formula & symmetry & system & method & EA [eV] \\
\hline
CsAsH2 & Cm, monoclinic & (010) slab, 5.9 Å slab & DFT-PBEsol & 1.64 \\